DFT-r2SCAN gives an In atom (bonded to 5 O; 3.74 Å from the defect) at an O vacancy holding one H (charge -1; as H on metal; the missing O was bonded to 2 In and 1 Zn; nearest metals In at 1.8 Å, In at 1.8 Å, Zn at 2.0 Å, Ga at 3.0 Å and Ga at 3.4 Å) in amorphous InGaZnO4 (cooled at 3 K/ps) (remark: not checked against measurements; a learned potential made the glass; metals trap two of the electrons, and in HSE06 such forms are almost never as stable as charge +1; without the cell's charged background, about 0.2 eV higher per unit of positive charge; with the core hole its sign may differ) an initial-state contribution to the In 1s binding energy shift from the average over In atoms in the defect-free film of -0.29 eV and an initial-state In 1s core-level shift (CLS) from the same atom's binding energy in the pristine structure of -0.09 eV.